{"formula": "amorphous InGaZnO₄ quenched at 3 K/ps", "case": "Ga atom (neighbours O at 1.86, 1.86, 2.10 and 2.12 Å; H at 1.61 Å; nearest metal Zn at 3.09 Å; 1.5 Å from the defect) at an O vacancy holding one H (charge +1; as H on metal; the missing O was bonded to 1 In and 2 Ga; nearest metals Ga at 1.5 Å, Ga at 2.0 Å, In at 2.5 Å, In at 3.2 Å and Ga at 3.6 Å)", "xc": "HSE06 ΔSCF on r2SCAN geometries", "remark": "not checked against measurements; a learned potential made the glass; includes a lasting rearrangement of the glass; without the cell's charged background, about 0.2 eV higher per unit of positive charge", "core-level Ga 2p binding-energy shift (relative to its element's mean in the defect-free film) [eV]": 0.45}